Computed values

We ran DFT-HSE06 on Ag2ZnGeTe3S [No. 8] and found that its calculated band gap is 0.5 eV.

When ThMg2Si2 [No. 123] is calculated with DFT-r2SCAN, the total magnetic moment per atom is 0.0 μB/atom.